| Compound | Symmetry | System | Theory | Remark | Result |
|---|---|---|---|---|---|
| orthorhombic FePtCu | Imm2 | (110)-oriented surface, slab thickness = 8.6 Å | DFT-r2SCAN | - | surface energy γ 1.76 J m⁻² |
| tetragonal LaPtBN | P4/nmm | (100)-oriented surface, slab thickness = 3.8 Å | PET-OMAD-S (machine-learned potential) | - | surface energy γ 1.24 J m⁻² |
| hexagonal Nb4B2SnS | P-6m2 | (11-20)-oriented surface, slab thickness = 8.2 Å | r2SCAN+SOC | doubtful: it includes the strain energy of another functional's geometry | surface energy γ 2.50 J m⁻² |
| trigonal FeZn2Al6 | P31m | Cd(Zn) center, 1 in every 12 substituted | DFT-r2SCAN | - | DOS near E_F (about ±0.4 eV) 0.381 states/eV per atom |
| hexagonal Mg3PdAl3Sn2 | P-62m | - | DFT-PBEsol | - | bulk modulus 67 GPa |
| orthorhombic Na2CdBr4 | Cmmm | - | DFT-r2SCAN | - | lattice parameter a 8.452 Å; cell length b 11.84 Å; c-axis length 4.103 Å |
| orthorhombic ordered Cd0.5Hg0.5S | Pna21 | - | PET-MAD-S 1.6 (machine-learned potential) | - | atomic volume 25.8 Å³/atom |
| monoclinic Sr2Ni2As2N | C2/m | (010)-oriented surface, slab thickness = 7.9 Å | DFT-HSE06 | doubtful: it includes the strain energy of another functional's geometry | surface energy γ 0.86 J m⁻² |
| tetragonal Pt2Ni3Al5 | P4/mmm | (101)-oriented surface, slab thickness = 5.8 Å | BEEF-vdW | - | WF 4.39 eV |
| TaNi3 | R-3m | (0001) surface, 19.2 Å film | optB88-vdW | doubtful: it includes the strain energy of another functional's geometry | surface energy γ 2.55 J m⁻² |
| orthorhombic La2Pd4Ga3Si | C222 | Hg(Ga) center (4-fold site), 1 in every 9 substituted | DFT-HSE06 | - | substitutional energy 1.03 eV |
| monoclinic Ti3CuAl2 | P2/m | Co(Cu) center, 1 in every 4 substituted | MACE-MPA-0 (machine-learned potential) | - | substitutional energy -0.36 eV |
| LaPt4Ga6 | P-6m2 | - | OFR2 | - | formation energy -0.81 eV/atom |
| fergusonite LuTaO4 | C2/c | P(O) center (4-fold site), 3.12% P-doped | DFT-HSE06 | - | calculated maximum gap around the Fermi energy 1.757 eV; calculated energy gap between occupied and unoccupied states 1.744 eV; total spin magnetic moment of the cell 1 μB; maximum local spin moment 0.432 μB |
| monoclinic CsAuI4O12 | C2 | N(O) center (site 3 of 6), 2.78% N-doped | DFT-r2SCAN | - | total spin magnetic moment of the cell 1 μB; maximum local spin moment 0.720 μB |
| MoCo3Al2 | P4/mmm | (101) surface, 13.1 Å film | BLYP | doubtful: it includes the strain energy of another functional's geometry | surface energy γ 2.19 J m⁻² |
| MgSc2Ir | Fm-3m | (110) surface, 11.7 Å film | DFT-HSE06 | - | WF 4.03 eV |
| Zr6Ru5Pd | Immm | (001) surface, 20.7 Å film | DFT-r2SCAN | - | surface energy γ 2.07 J m⁻² |
| hexagonal NiAg2Al3 | P-6m2 | V(Al)[0] center (3-fold site), 24-atom cell, chemical potentials of the pure elements | PET-OMat-S (machine-learned potential) | - | formation enthalpy 1.50 eV |
| monoclinic Hf5Zr2N2 | C2/m | (010)-oriented surface, slab thickness = 8.8 Å | DFT-HSE06 | - | calculated energy band gap 0.00 eV |
| chalcopyrite ZnGeP2 | I-42d | Au substituting for Ge, 1 in 8 | DFT-r2SCAN | - | lattice parameter a 5.460 Å; c-axis length 10.71 Å; average of the 4 shortest interatomic distances from the doping site 2.387 Å; volume change per atom 0.243 % |
| Pd6TeS | Amm2 | - | DFT-PBEsol | - | atomic volume 16.1 Å³/atom |
| ZrSnPtS6 | Cm | sheet, 2 layers | optB88-vdW | - | electron affinity 5.44 eV |
| Sc2MnGe2 | P4/mbm | - | PET-OMat-S (machine-learned potential) | not the ground state | formation energy -0.64 eV/atom |